| formula | space group | case | functional | remark | result |
|---|---|---|---|---|---|
| alpha-Al2O3 | R-3c | Rh on Al's site, charge +2, spin 1, about C1 symmetry, nucleus: Rh with 6 O at 1.84 to 1.98 Å, part of the defect and with the most spin | HSE06 | transition-metal guests' couplings missed their lab check; the orbital term is left out, and may be large | rhodium-103 principal hyperfine constant smallest in magnitude 15.6 MHz; intermediate-magnitude principal value of the ¹⁰³Rh hyperfine tensor 46.5 MHz; principal component of the ¹⁰³Rh A tensor largest in absolute value 49.3 MHz; A_iso,cp(¹⁰³Rh) 12.5 MHz |
| β-gallium oxide | - | complex of a substitutional Al impurity at the Ga site and a substitutional Ca impurity at the Ga site, charge +1, spin 1, on the Ga site with 6 O at a mean 2.00 Å and the Ga site with 6 O at a mean 2.00 Å, about C1 symmetry, nucleus: Ga with 4 O at 1.80 to 1.90 Å, 1.9 Å from the atom with the most spin | PBEsol on HSE06 geometries | the isotropic part lacks core polarization | ⁶⁹Ga isotropic hyperfine coupling -29.6 MHz; b(⁶⁹Ga) (axial hf term, A∥ = a + 2b) 0.82 MHz |